Relaxed structures from a DFT study of Hf on Al's site near the interface of amorphous HfO2 on amorphous Al2O3

They can include metastable forms and reference structures, such as a clean host or a free molecule. Learned potentials proposed many of the starting structures, and made any amorphous part.

A periodic cell (Al103Hf81O316, net moment 1 μB), relaxed in HSE06:
500
Lattice="11 11 0 -11 11 0 0 0 23.3476" pbc="T T T"
Al 3.301 7.169 0.02
Al 3.309 18.17 0.008
O 0.759 4.521 0.147
Hf 0.051 6.556 0.23
O 0.758 15.532 0.154
Hf 0.042 17.564 0.241
Hf 1.197 20.51 0.334
Hf 1.181 9.51 0.353
Hf -6.3 13.288 0.418
Hf 4.701 13.321 0.439
O -1.32 3.076 0.514
O 3.754 5.462 0.53
O -8.585 11.181 0.531
O 2.409 11.18 0.534
O -1.322 14.079 0.512
O 3.756 16.464 0.518
O -3.855 7.28 0.592
O 7.122 7.269 0.619
Hf -2.826 12.841 0.792
Hf 8.174 12.842 0.809
Hf -6.474 9.997 0.973
Hf 4.518 10.003 0.956
O -0.922 8.245 1.141
Hf 8.066 8.947 1.101
Hf -2.912 8.953 1.085
O 1.748 18.612 1.148
O 1.738 7.608 1.167
O -0.953 19.219 1.162
O -6.575 7.833 1.318
O 4.417 7.827 1.33
O -2.405 10.983 1.461
O 8.587 10.982 1.485
O -3.525 4.998 1.586
O -3.538 15.987 1.576
O 0.996 1.95 1.681
O 1.001 12.949 1.684
Hf -5.646 5.82 1.843
Hf 5.345 5.815 1.849
O -4.673 9.826 1.794
O 6.31 9.832 1.807
O -5.939 14.747 1.935
O -0.806 5.655 2.012
O -6.584 12.141 1.991
O 4.397 12.164 1.998
O 5.067 14.764 1.956
O -0.818 16.642 2.014
Hf 0.071 3.783 2.142
Hf 0.087 14.78 2.146
O 0.881 20.842 2.348
O 0.884 9.854 2.361
O -7.567 9.933 2.64
O 3.436 9.936 2.629
O -3.928 12.761 2.596
O 7.055 12.759 2.609
Hf -8.654 11.72 2.746
Hf 2.365 11.728 2.749
O 1.639 4.409 3.049
Hf 2.892 18.993 3.04
Hf 2.906 7.997 3.063
Hf -0.324 8.305 3.14
O 1.638 15.412 3.065
O -2.545 9.024 3.156
O 8.434 9.023 3.178
Hf -0.336 19.322 3.156
Hf -2.575 5.261 3.338
O 3.912 6.277 3.327
Hf -2.569 16.256 3.309
O 3.895 17.272 3.291
Hf -3.614 10.886 3.362
Hf 7.377 10.893 3.378
O -1.461 3.485 3.526
O -4.408 6.459 3.485
O -1.453 14.482 3.519
O -4.393 17.452 3.503
Hf -5.713 13.618 3.634
O 1.2 7.171 3.713
Hf 5.301 13.638 3.663
O 1.182 18.175 3.678
O -7.531 12.826 4.11
O 3.498 12.823 4.138
O -1.566 6.952 4.179
O -1.584 17.948 4.194
O -3.92 3.946 4.328
O -3.906 14.949 4.327
O -2.009 11.542 4.446
O -9.743 11.82 4.435
O 1.281 11.857 4.44
O 8.972 11.545 4.468
Hf 2.602 5.135 4.598
O -6.484 15.222 4.572
O 4.511 15.239 4.598
Hf 2.614 16.176 4.604
Hf -3.518 7.917 4.722
Hf 7.469 7.921 4.745
O -4.634 9.721 4.708
O 6.388 9.732 4.758
O -7.778 8.474 4.934
O 3.251 8.525 4.938
O -0.206 9.128 4.972
Hf -2.59 13.478 5.005
Hf 8.393 13.491 5.042
O -0.246 20.124 4.993
O -4.529 12.512 5.082
O 6.468 12.53 5.127
Hf -0.211 11.082 5.462
Hf 10.76 11.085 5.48
O 1.885 3.501 5.566
Hf -5.272 5.54 5.631
O 1.929 14.523 5.572
Hf -5.279 16.534 5.601
O -3.232 6.005 5.703
O -3.247 17.019 5.751
O -5.204 7.563 5.872
O 5.755 7.555 5.859
Hf -6.361 9.236 5.998
Hf 4.651 9.27 6.035
O -6.855 11.197 6.023
O 1.318 17.063 6.049
O -0.905 5.097 6.138
O 1.379 6.044 6.065
Hf -0.423 7.181 6.094
O 4.188 11.251 6.081
Hf -8.38 12.607 6.075
Hf 2.641 12.621 6.084
O -0.935 16.085 6.14
Hf -0.514 18.17 6.123
O -0.729 2.043 6.17
O -2.406 8.593 6.206
O -0.706 13.049 6.151
O -2.421 19.541 6.279
O 3.813 16.881 6.448
O 3.844 5.753 6.521
O -9.601 10.995 6.828
O 1.421 11.012 6.809
O -2.883 3.17 6.893
O -6.701 13.721 6.865
O -2.864 14.134 6.871
Hf 0.658 4.134 7.038
O 4.387 13.815 6.985
Hf 0.671 15.136 7.009
Hf -5.349 12.166 7.093
Hf 5.659 12.226 7.192
O 0.953 8.182 7.336
O -1.083 10.604 7.392
O 9.897 10.598 7.413
O -3.252 11.781 7.43
Hf -2.597 16.051 7.433
O 0.864 19.181 7.356
O -4.697 5.018 7.507
Hf -2.551 5.109 7.468
O 7.737 11.808 7.498
O -4.721 15.933 7.474
Hf -3.07 9.803 7.565
Hf 7.924 9.822 7.604
O -5.117 10.088 7.642
Hf 2.547 17.954 7.644
Hf 2.608 6.913 7.697
O 5.893 10.103 7.683
O 1.588 2.413 7.826
O -1.407 6.934 7.845
O -7.314 8.689 7.818
O 3.714 8.683 7.844
O 1.613 13.424 7.818
O -1.448 17.835 7.94
Hf -1.56 12.745 8.037
Hf -1.572 1.793 8.078
O -0.932 3.794 8.411
O 1.459 5.358 8.438
Hf 0.668 9.924 8.352
O -0.905 14.788 8.394
O 1.526 16.328 8.407
Hf 0.651 20.944 8.363
Hf -6.225 14.979 8.46
O -7.195 11.746 8.626
O 3.89 11.799 8.644
Hf 4.933 15.018 8.618
O -5.079 13.251 8.77
O 6.031 13.344 8.93
O 4.048 5.842 9.262
O 4.16 16.88 9.31
O -0.007 0.793 9.373
O -2.6 9.235 9.361
O 8.388 9.236 9.402
Hf -6.724 9.925 9.399
Hf 4.278 9.947 9.433
O 0.002 11.797 9.355
O -2.61 5.477 9.519
O -2.768 16.326 9.543
Hf -8.807 12.628 9.612
Hf 2.237 12.658 9.597
O 3.242 14.5 9.649
O 3.179 3.458 9.674
O 2.128 10.359 9.71
O -8.885 10.316 9.759
Hf -1.565 7.325 9.859
O 0.004 8.676 9.914
O 2.281 18.305 9.925
Hf -1.506 18.393 9.885
O -2.119 2.168 9.994
O 2.28 7.318 9.984
O -5.2 8.457 9.983
O 5.734 8.507 10.049
O -2.088 13.158 9.955
O 0.004 19.676 9.956
Hf 2.226 5.203 10.302
Hf 2.278 16.227 10.278
O -5.139 10.949 10.371
O 5.88 10.957 10.413
O -5.301 14.915 10.408
Hf -1.412 4.057 10.521
O 0.901 14.733 10.528
Hf -1.229 14.969 10.453
O 0.785 3.795 10.566
Hf -5.431 12.898 10.796
O 5.647 14.976 10.791
Al -3.986 15.922 10.777
Hf -6.441 7.151 10.861
Hf 4.43 7.21 10.909
Hf 5.628 12.893 10.891
O -0.498 6.042 11.015
Hf -3.757 9.599 11.045
O -0.468 16.99 10.954
Hf 7.219 9.587 11.108
O -7.332 8.969 11.233
O -7.291 12.462 11.239
O 3.737 12.494 11.234
Hf -0.827 0.853 11.309
O 3.582 9.063 11.274
Hf -0.79 11.826 11.285
O 6.195 6.281 11.418
Hf 1.5 8.892 11.368
Hf 1.561 19.923 11.392
O -2.626 7.872 11.48
O -2.666 18.789 11.483
O 1.27 1.449 11.591
O 1.316 12.414 11.564
O -2.741 11.264 11.722
O 8.239 11.257 11.782
O -2.75 15.329 11.847
O -2.753 4.43 12.044
O 3.158 5.933 12.04
O -4.846 6.499 12.019
O 3.268 16.935 12.003
O -0.843 2.706 12.111
Al -4.478 4.758 12.057
O -0.028 10.119 12.114
O -0.76 13.724 12.07
O -0.02 21.114 12.109
Al 0.856 3.186 12.233
Al 0.968 14.124 12.213
O -4.573 13.04 12.629
Al -8.271 12.229 12.732
Al 2.774 12.176 12.719
O 6.468 13.046 12.728
Al -0.155 17.188 12.723
Al -0.267 6.265 12.769
O 1.083 7.455 12.822
O 1.151 18.413 12.781
Al -3.504 7.33 12.969
O -4.158 9.094 12.981
O 6.843 9.108 13.048
O 0.797 15.733 13.035
Hf -3.845 18.005 13.016
O 0.604 4.767 13.125
O -8.867 10.429 13.169
O 2.235 2.928 13.341
O 2.082 10.515 13.273
Al -2.927 12.302 13.264
Al 8.103 12.291 13.364
O 2.268 13.826 13.399
O -1.75 17.08 13.516
O -1.945 6.332 13.555
O 4.263 11.605 13.632
O -1.186 11.776 13.629
Al 2.776 17.579 13.623
Al 2.733 6.628 13.654
O -6.814 11.694 13.718
O 9.819 11.734 13.677
Al -2.595 15.457 13.665
O -4.427 4.583 13.846
Al -10.667 10.675 13.866
Al 0.311 10.708 13.893
O -4.214 16.083 13.884
Al -2.636 4.531 13.965
O -7.456 8.179 13.982
O 3.351 8.256 14.16
Al 5.623 12.505 14.218
Al -5.39 12.579 14.175
O -2.427 13.809 14.204
O -2.375 2.797 14.297
Al -7.442 10.008 14.254
Al 3.514 10.06 14.316
O 4.393 5.974 14.498
O -3.997 11.477 14.477
O 4.371 16.862 14.508
Al -4.186 9.72 14.644
O 7.009 11.428 14.565
Al 1.528 4.074 14.682
O -4.247 7.31 14.728
Al 1.498 15.084 14.678
O 0.873 1.205 14.849
Al 6.807 9.637 14.755
Al -0.78 2.117 14.907
Al -0.834 13.144 14.891
Al -6.099 7.538 15.021
O 6.637 7.498 15.014
O 0.788 12.229 14.95
O 1.962 5.814 15.082
Al 4.76 7.638 15.119
Al 5.388 15.597 15.129
Al -5.479 15.777 15.057
O 1.936 16.84 15.058
O -0.229 9.665 15.213
O -5.648 13.987 15.234
O -0.173 20.662 15.214
O -5.842 9.512 15.255
O -0.226 14.847 15.296
O -0.162 3.796 15.361
O 5.101 9.552 15.351
O 5.22 13.784 15.401
O -2.808 9.195 15.621
O 8.24 9.194 15.702
O -2.579 5.195 15.789
O -8.032 10.715 15.771
O 3.054 10.905 15.808
Al -2.806 7.313 15.883
O 2.422 3.158 15.973
Al -8.808 12.309 16.026
O 2.366 14.231 16.005
O -2.604 16.372 15.974
Al 2.14 12.396 16.062
Al -2.806 18.335 16.08
O -1.039 7.091 16.194
Al -1.714 10.438 16.343
O -1.458 12.242 16.276
O 9.651 12.224 16.328
O -1.01 18.148 16.258
Al -0.762 5.182 16.427
Al 9.333 10.435 16.376
Al -0.812 16.226 16.441
Al 0.021 8.476 16.5
Al 0.078 19.499 16.508
O -6.633 7.398 16.692
Al 2.265 6.277 16.819
O 4.201 7.367 16.779
Al 2.227 17.254 16.798
Al -6.653 10.349 16.935
O -5.804 11.866 16.947
O -5.178 15.924 16.893
O 5.858 15.88 16.873
Al 4.321 10.361 17.027
Al -5.51 13.531 17.023
O 1.64 18.933 17.148
O 1.578 7.94 17.157
Al 5.51 13.421 17.177
Al -3.356 4.651 17.325
O 0.704 5.523 17.35
O 0.706 16.499 17.335
O 5.31 11.751 17.407
O -3.771 13.902 17.363
O 7.254 13.851 17.371
Al -3.405 15.712 17.391
O -3.63 7.197 17.489
O -0.676 9.736 17.627
O -3.013 10.998 17.62
O 8.025 10.995 17.645
Al -2.538 12.681 17.561
Al 8.525 12.666 17.576
O -3.698 18.239 17.625
O -0.612 20.742 17.642
O -8.559 12.529 17.741
Al 2.522 3.367 17.766
Al -5.354 7.706 17.823
O 2.479 12.589 17.765
Al 2.548 14.423 17.789
O -1.423 4.375 17.929
O 3.148 5.162 17.899
Al 5.55 7.65 17.877
O 3.194 16.218 17.881
O -5.429 9.448 17.998
O -1.367 15.384 17.995
O 5.489 9.37 18.057
O -7.987 10.085 18.209
O 2.929 10.1 18.207
Al 4.849 4.99 18.44
O -6.603 14.168 18.373
O 4.401 14.21 18.413
Al 4.909 16.036 18.434
Al 2.1 8.675 18.68
Al 6.843 10.295 18.71
Al 2.144 19.678 18.673
Al -4.053 10.226 18.752
O 1.154 3.545 18.938
Al 0.156 5.059 19.024
O 1.204 14.569 18.973
Al 0.164 16.034 19.018
O -1.861 2.063 19.148
O -3.383 5.127 19.06
O -1.889 13.063 19.123
O -3.362 16.159 19.121
O -5.65 6.633 19.17
O 5.244 6.573 19.207
Al -0.306 10.406 19.228
Al -8.32 11.514 19.25
Al -2.988 6.95 19.271
Al 2.68 11.537 19.257
Al -3.008 18.024 19.337
Al -0.294 21.391 19.255
O -1.265 6.857 19.504
O -3.326 8.833 19.534
Al -2.174 3.847 19.585
O 7.614 8.926 19.562
O -10.135 11.64 19.587
O 0.853 11.662 19.568
Al -2.163 14.856 19.597
O -1.299 17.96 19.569
O 0.655 9.003 19.663
O 0.71 20.007 19.674
O 1.107 17.269 19.948
O 3.066 18.927 19.941
O 1.128 6.267 19.954
O 3.038 7.959 19.96
O -4.294 11.442 20.084
O 6.695 11.462 20.119
Al 1.005 2.322 20.198
Al 1.017 13.334 20.218
O -8.24 13.012 20.265
O 2.766 13.012 20.301
O -5.638 15.427 20.256
O 5.357 15.474 20.258
Al 0.006 7.56 20.443
O -1.559 10.796 20.377
O 9.461 10.796 20.407
Al -7.016 14.224 20.377
Al 3.985 14.245 20.377
O -0.726 4.234 20.546
O -7.221 10.659 20.549
O 3.781 10.67 20.541
Al -2.732 12.299 20.527
Al 8.269 12.292 20.54
Al 0.021 18.587 20.462
O -0.71 15.221 20.564
Al 2.696 6.333 20.779
Al 2.68 17.325 20.769
O -3.145 14.056 20.873
O 7.845 14.062 20.868
Al -5.279 6.11 20.984
Al 5.7 6.094 20.983
O -3.719 6.964 21.014
O -3.783 18.022 21.029
O 2.999 4.552 21.118
Al -7.018 8.901 21.14
O 2.987 15.556 21.116
Al -3.743 8.695 21.241
Al 3.962 8.922 21.155
Al -5.712 11.314 21.247
Al 7.215 8.761 21.253
Al 5.273 11.346 21.265
O -5.929 13.25 21.415
O 5.068 13.288 21.427
O -5.326 9.378 21.516
O 5.633 9.409 21.602
Al -4.61 14.5 21.631
Al 6.393 14.513 21.647
O -6.677 6.986 21.714
O 4.309 6.985 21.722
O 0.492 2.428 21.912
O 0.498 13.426 21.928
Al -1.456 10.638 22.122
Al 9.542 10.641 22.148
O 0.062 8.079 22.154
O 0.084 19.116 22.178
O -2.519 12.019 22.299
O 8.482 12.027 22.316
Al -0.621 3.876 22.352
O -4.622 5.114 22.422
O 1.939 6.355 22.426
O -2.6 9.32 22.432
Al -0.618 14.878 22.362
O -4.614 16.106 22.402
O 1.936 17.363 22.415
O 8.382 9.332 22.458
O -1.557 5.534 22.725
O -1.562 16.55 22.727
O -7.873 8.984 22.779
O 3.105 8.983 22.792
Al 2.512 4.578 22.891
O -10.927 10.968 22.907
O 0.072 10.951 22.883
Al 2.509 15.586 22.89
O -5.821 11.394 23.023
O 5.162 11.435 23.039
O -8.167 13.817 23.226
O 2.832 13.828 23.236
Al 1.349 1.574 23.289
Al -3.222 5.741 23.325
Al 1.366 12.579 23.294
O -4.374 13.73 23.287
O 6.635 13.742 23.301
Al -3.234 16.746 23.32

A periodic cell (Al103Hf81O316, charge -1), relaxed in HSE06:
500
Lattice="11 11 0 -11 11 0 0 0 23.3476" pbc="T T T"
Al 3.306 7.168 0.007
Al 3.308 18.171 0.014
O 0.762 4.525 0.146
Hf 0.043 6.558 0.241
O 0.759 15.528 0.153
Hf 1.19 9.519 0.332
Hf 0.039 17.559 0.257
Hf 1.189 20.512 0.335
Hf -6.307 13.283 0.434
Hf 4.699 13.311 0.442
O -1.317 3.072 0.505
O 3.756 5.457 0.512
O -8.589 11.176 0.522
O 2.405 11.189 0.511
O -1.326 14.07 0.508
O 3.757 16.461 0.516
O -3.873 7.274 0.591
O 7.14 7.263 0.612
Hf -2.835 12.837 0.801
Hf 8.172 12.847 0.808
Hf -6.495 9.999 0.981
Hf 4.517 10.001 0.954
O 1.741 7.618 1.133
O -0.964 8.215 1.145
Hf -2.939 8.951 1.092
Hf 8.058 8.95 1.085
O 1.744 18.615 1.149
O -0.958 19.222 1.151
O -6.584 7.827 1.329
O 4.42 7.822 1.317
O -2.414 10.981 1.467
O 8.596 10.989 1.466
O -3.539 4.978 1.564
O -3.545 15.968 1.583
O 1.002 1.946 1.678
O 1.002 12.956 1.679
O -4.694 9.83 1.801
O 6.314 9.84 1.776
Hf -5.663 5.814 1.857
Hf 5.33 5.807 1.862
O -5.959 14.741 1.95
O -0.828 5.624 1.996
O -6.611 12.126 1.993
O 4.393 12.145 1.992
O 5.054 14.755 1.966
O -0.834 16.629 2.002
Hf 0.075 3.773 2.149
Hf 0.069 14.779 2.159
O 0.847 9.869 2.324
O 0.846 20.874 2.333
O -7.604 9.92 2.636
O 3.4 9.927 2.598
O -3.967 12.748 2.579
O 7.035 12.752 2.588
Hf 2.355 11.731 2.746
Hf -8.663 11.721 2.762
Hf 2.876 7.983 3.035
O 1.625 4.407 3.066
Hf -0.361 8.356 3.142
O 1.617 15.422 3.076
Hf 2.867 18.977 3.054
O -2.578 9.027 3.162
O 8.429 9.035 3.162
Hf -0.376 19.377 3.152
Hf -2.58 5.241 3.301
O 3.87 6.256 3.295
Hf -2.592 16.253 3.327
O 3.872 17.254 3.298
Hf -3.632 10.894 3.38
Hf 7.378 10.895 3.377
O -1.462 3.467 3.514
O -4.403 6.442 3.474
O -1.465 14.476 3.525
O -4.415 17.445 3.486
O 1.148 7.203 3.656
Hf -5.714 13.624 3.658
Hf 5.302 13.621 3.669
O 1.13 18.218 3.681
O -7.524 12.821 4.129
O 3.486 12.831 4.125
O -1.611 6.938 4.16
O -1.607 17.954 4.176
O -3.905 3.944 4.333
O -3.913 14.936 4.327
O -2.027 11.56 4.449
O 1.272 11.847 4.432
O 8.972 11.562 4.466
O -9.743 11.83 4.454
Hf 2.606 5.136 4.624
O -6.484 15.222 4.61
O 4.523 15.217 4.624
Hf 2.623 16.13 4.629
Hf -3.56 7.898 4.72
Hf 7.439 7.92 4.735
O -4.65 9.716 4.717
O 6.32 9.717 4.663
O -7.798 8.498 4.928
O 3.199 8.535 4.896
O -0.269 9.155 4.961
Hf -2.606 13.493 5.044
O -0.269 20.148 4.994
O -4.535 12.505 5.09
O 6.48 12.517 5.122
Hf 8.399 13.498 5.059
Hf -0.229 11.099 5.464
Hf 10.755 11.094 5.504
O 1.906 3.488 5.583
O 1.918 14.49 5.581
Hf -5.295 5.516 5.698
Hf -5.308 16.537 5.676
O -3.274 6.025 5.779
O -5.253 7.549 5.847
O -3.276 17.024 5.758
O 5.744 7.569 5.855
O 1.27 6.033 6.009
Hf -6.375 9.239 5.997
Hf 4.617 9.262 5.985
O -6.843 11.213 6.039
O 4.184 11.25 6.035
O 1.304 17.029 6.033
O -0.977 5.039 6.132
Hf -0.547 7.141 6.071
Hf -8.37 12.605 6.11
Hf 2.642 12.604 6.103
O -0.957 16.056 6.124
Hf -0.49 18.154 6.067
O -0.738 2.055 6.2
O -2.434 8.562 6.212
O 8.523 8.601 6.234
O -0.721 13.06 6.171
O 3.773 5.899 6.406
O 3.787 16.884 6.433
O -9.609 10.99 6.84
O 1.402 11.001 6.803
O -2.926 3.127 6.923
O -2.904 14.141 6.903
Hf 0.622 4.088 7.019
O -6.657 13.75 6.992
O 4.375 13.782 7.036
Hf 0.632 15.094 7.012
Hf -5.364 12.176 7.14
Hf 5.65 12.189 7.192
O 0.834 8.189 7.267
O 0.889 19.181 7.315
O -1.114 10.602 7.377
O 9.876 10.581 7.413
O -3.274 11.778 7.443
Hf -2.592 5.065 7.502
O -4.741 15.949 7.528
Hf -2.581 16.075 7.479
O -4.746 4.963 7.562
Hf 2.462 6.952 7.599
Hf -3.085 9.799 7.563
O -5.125 10.06 7.645
O 5.86 10.083 7.625
O 7.718 11.766 7.56
Hf 2.515 17.933 7.645
Hf 7.894 9.774 7.654
O 1.571 2.375 7.833
O -7.309 8.647 7.806
O 3.62 8.679 7.753
O 1.607 13.392 7.824
O -1.428 17.903 7.832
O -1.443 6.879 7.859
Hf -1.595 1.763 8.112
Hf -1.587 12.758 8.07
O 1.586 5.24 8.34
Hf 0.624 9.92 8.335
O -0.941 3.783 8.428
O -0.923 14.751 8.396
O 1.497 16.301 8.394
Hf 0.604 20.916 8.371
O -7.165 11.7 8.624
O 3.849 11.711 8.606
Hf 4.925 14.944 8.731
Hf -6.085 14.956 8.703
O -5.014 13.181 8.891
O 6.004 13.228 8.976
O 4.144 16.822 9.341
O -0.07 0.762 9.395
O 4.18 5.798 9.399
O -2.628 9.226 9.365
O 8.357 9.15 9.43
Hf 4.243 9.83 9.375
Hf -6.748 9.853 9.386
O -0.034 11.765 9.351
O -2.642 5.449 9.543
O -2.557 16.421 9.527
Hf -8.778 12.607 9.599
Hf 2.271 12.621 9.585
O 3.189 3.427 9.685
O -8.897 10.3 9.739
O 2.095 10.291 9.712
O 3.172 14.491 9.681
O 2.063 7.268 9.776
O 5.73 8.369 9.759
Hf -1.537 18.283 9.842
Hf -1.611 7.306 9.86
O -0.075 8.691 9.886
O 2.262 18.281 9.894
O 0.005 19.647 9.931
O -2.156 2.198 10.003
O -5.197 8.384 10.007
O -2.11 13.15 9.991
Hf 2.295 5.26 10.255
Hf 2.18 16.215 10.289
O -5.155 10.822 10.358
Hf -1.402 4.064 10.537
O 5.78 10.786 10.47
O 0.801 14.732 10.533
Hf -1.36 15.009 10.508
O 0.793 3.903 10.583
O -5.285 14.749 10.67
Hf -5.369 12.733 10.837
O 5.664 14.873 10.805
Hf -6.458 7.089 10.868
Hf 5.758 12.739 10.934
Hf 4.742 7.15 10.984
O -0.379 16.998 10.971
O -0.56 6.075 11.051
Hf 7.102 9.383 11.149
Hf -3.76 9.55 11.059
O -7.361 8.922 11.216
O 3.576 8.896 11.178
O -7.256 12.391 11.22
O 3.814 12.485 11.211
Hf 1.502 8.789 11.254
Hf -0.783 11.802 11.281
Hf 10.099 11.84 11.325
Hf 1.526 19.9 11.348
O 1.295 1.479 11.549
O -2.666 7.835 11.492
O 1.353 12.403 11.522
O -2.623 18.69 11.456
O -2.828 11.325 11.756
O 8.132 11.355 11.768
O -4.928 16.924 11.814
O 3.155 6.062 11.992
O -4.869 6.428 12.037
O 3.233 16.919 12.012
O -0.817 2.705 12.101
O -2.753 4.419 12.077
Al -4.491 4.677 12.086
O 0.013 10.101 12.1
O -0.761 13.632 12.13
Al -4.418 15.253 12.115
O -2.667 15.314 12.063
O -0.022 21.122 12.106
Al 0.882 3.205 12.203
Al 0.948 14.099 12.194
Al -8.267 12.226 12.701
Al 2.816 12.177 12.679
O -4.587 13.326 12.713
Al -0.122 17.196 12.731
Al -0.281 6.268 12.79
O 1.07 7.459 12.842
O 6.464 13.125 12.801
O 1.176 18.43 12.804
Al -3.54 7.286 12.98
O -4.179 9.066 12.994
O 0.807 15.717 13.032
Hf -3.771 18.074 12.978
O 0.608 4.776 13.145
O 7.294 9.176 13.206
O -8.861 10.461 13.18
O 2.253 2.931 13.332
O 2.13 10.542 13.287
Al -2.851 12.335 13.318
Al 8.089 12.309 13.375
O 2.271 13.807 13.379
O -1.957 6.337 13.588
Al 2.699 6.677 13.619
O 4.317 11.611 13.614
O -1.662 17.14 13.609
Al 2.767 17.6 13.621
O -6.764 11.703 13.672
O -1.185 11.693 13.69
O 9.809 11.73 13.677
O -4.425 4.58 13.891
Al -10.673 10.671 13.861
Al 0.356 10.666 13.879
O -4.225 15.82 13.898
Al -2.634 4.534 13.983
O -7.443 8.193 13.989
Al -2.439 15.527 14.009
O 3.424 8.264 14.116
Al -7.428 10.025 14.239
Al -5.399 12.626 14.215
O -2.351 2.808 14.309
Al 3.565 10.074 14.295
Al 5.622 12.552 14.256
O -2.373 13.779 14.309
O 4.45 5.981 14.443
O -4.023 11.505 14.419
O 4.365 16.867 14.524
Al -4.179 9.738 14.634
O 7.018 11.511 14.647
Al 1.522 15.08 14.646
Al 1.533 4.088 14.672
O -4.254 7.295 14.748
Al 6.887 9.736 14.791
O 0.869 1.204 14.852
Al -0.769 2.122 14.903
Al -0.78 13.098 14.918
O 6.664 7.38 15
Al -6.099 7.543 15.027
O 0.823 12.204 14.956
O 2.01 5.827 15.074
Al 4.801 7.634 15.111
Al -5.5 15.772 15.127
O 1.932 16.844 15.058
O -0.18 9.642 15.226
Al 5.384 15.612 15.162
O -0.191 20.657 15.223
O -5.827 9.523 15.264
O 5.17 9.535 15.325
O -5.71 13.977 15.315
O -0.207 14.847 15.283
O -0.148 3.801 15.372
O 5.199 13.796 15.459
O -2.791 9.207 15.596
O -2.569 5.196 15.809
O 8.218 9.206 15.827
O -7.992 10.758 15.756
O 3.133 10.918 15.802
Al -2.794 7.308 15.873
O -2.561 16.23 15.866
O 2.417 3.17 15.971
Al -8.811 12.325 16.02
Al 2.181 12.394 16.045
O 2.371 14.232 15.994
Al -2.806 18.377 16.054
O -1.026 7.085 16.202
Al -1.676 10.422 16.339
O -1.39 12.221 16.326
O 9.679 12.239 16.341
O -1.037 18.119 16.288
Al -0.75 5.18 16.434
Al 9.355 10.455 16.415
Al -0.767 16.213 16.44
Al 0.043 8.457 16.512
Al 0.062 19.483 16.513
O -6.648 7.406 16.697
Al 2.292 6.273 16.816
O 4.229 7.351 16.759
Al 2.246 17.258 16.792
Al -6.643 10.337 16.937
O -5.139 15.939 16.915
O 5.867 15.907 16.894
Al 4.354 10.351 17.035
O -5.756 11.83 17.01
Al -5.494 13.495 17.079
O 1.63 18.928 17.146
O 1.606 7.933 17.16
Al 5.527 13.404 17.216
Al -3.354 4.672 17.34
O 0.729 5.519 17.343
O 0.723 16.501 17.346
O -3.753 13.889 17.369
O 7.265 13.868 17.396
Al -3.356 15.702 17.387
O -3.618 7.205 17.487
O 5.358 11.726 17.465
O -0.667 9.708 17.637
O -3 10.987 17.61
Al -2.516 12.666 17.568
Al 8.559 12.701 17.588
O -3.662 18.153 17.599
O 8.062 11.033 17.677
O -8.538 12.537 17.735
O -0.593 20.734 17.657
Al 2.533 3.373 17.764
Al -5.35 7.693 17.819
O 2.505 12.588 17.752
Al 2.548 14.423 17.78
O -1.4 4.387 17.945
O 3.181 5.156 17.893
Al 5.584 7.617 17.857
O 3.202 16.211 17.876
O 5.526 9.339 18.024
O -5.431 9.43 18.006
O -1.387 15.405 17.975
O -7.995 10.083 18.194
O 2.949 10.097 18.196
O -6.585 14.163 18.39
O 4.406 14.204 18.418
Al 4.91 16.032 18.445
Al 4.879 4.979 18.462
Al 2.117 8.676 18.682
Al -4.057 10.23 18.74
Al 6.848 10.312 18.689
Al 2.143 19.675 18.671
O 1.169 3.546 18.938
Al 0.174 5.058 19.021
O 1.191 14.565 18.957
Al 0.165 16.049 19.03
O -3.365 5.145 19.073
O -1.879 13.065 19.131
O -3.359 16.139 19.13
O -1.827 2.083 19.164
O -5.649 6.632 19.171
O 5.27 6.572 19.204
Al -0.3 10.398 19.232
Al -8.311 11.514 19.242
Al 2.688 11.537 19.247
Al -2.975 6.97 19.274
Al -2.987 18.003 19.331
Al -0.285 21.388 19.268
O -1.255 6.882 19.509
O -3.321 8.846 19.533
O 7.631 8.916 19.519
O 0.858 11.662 19.547
Al -2.16 3.865 19.599
O -10.125 11.641 19.577
Al -2.162 14.849 19.608
O -1.274 17.93 19.558
O 0.68 9.009 19.673
O 0.716 20.002 19.686
O 1.142 6.276 19.939
O -7.927 7.929 19.936
O 3.06 7.954 19.949
O 1.123 17.27 19.952
O -4.29 11.443 20.078
O 6.71 11.459 20.117
Al 1.011 2.32 20.197
Al 1.013 13.331 20.208
O -8.234 13.008 20.264
O 2.762 13.013 20.291
O -5.636 15.43 20.266
O 5.355 15.475 20.252
O -1.55 10.797 20.384
O 9.467 10.8 20.409
Al -7.013 14.22 20.386
Al 3.983 14.243 20.377
Al 0.022 7.565 20.451
O -7.216 10.657 20.537
O 3.789 10.671 20.525
Al -2.73 12.294 20.533
Al 8.279 12.299 20.535
Al 0.031 18.579 20.471
O -0.71 4.251 20.553
O -0.707 15.225 20.557
Al 2.707 6.331 20.773
Al 2.694 17.328 20.777
O -3.141 14.049 20.882
O 7.844 14.067 20.859
Al -5.272 6.111 20.98
Al 5.721 6.097 20.987
O -3.717 6.975 21.011
O -3.765 18.03 21.011
O 2.996 4.548 21.109
Al -7.016 8.902 21.139
Al 3.977 8.921 21.144
O 2.988 15.555 21.115
Al -3.743 8.705 21.238
Al 7.233 8.77 21.217
Al -5.711 11.315 21.249
Al 5.281 11.345 21.254
O -5.921 13.246 21.411
O 5.072 13.282 21.41
O -5.326 9.383 21.51
O 5.649 9.41 21.565
Al -4.606 14.496 21.641
Al 6.392 14.509 21.643
O -6.673 6.985 21.712
O 4.321 6.981 21.714
O 0.498 2.429 21.908
O 0.495 13.427 21.918
Al -1.464 10.635 22.131
O 0.065 8.088 22.159
Al 9.537 10.652 22.153
O 0.082 19.106 22.18
O -2.534 12.011 22.304
O 8.481 12.039 22.309
Al -0.614 3.881 22.357
O -4.616 5.113 22.404
O 1.94 6.356 22.41
O -2.609 9.319 22.438
O 8.381 9.338 22.44
Al -0.618 14.879 22.366
O -4.59 16.108 22.394
O 1.94 17.363 22.419
O -1.56 5.54 22.72
O -1.558 16.542 22.723
O -7.872 8.981 22.776
O 3.121 8.987 22.774
Al 2.51 4.578 22.884
O -10.925 10.97 22.895
O 0.067 10.956 22.877
Al 2.508 15.586 22.89
O -5.83 11.392 23.024
O 5.154 11.429 23.025
O -8.165 13.815 23.218
O 2.835 13.829 23.229
Al 1.352 1.57 23.287
Al -3.228 5.744 23.317
Al 1.363 12.587 23.29
O -4.383 13.73 23.294
O 6.625 13.739 23.293
Al -3.222 16.731 23.34
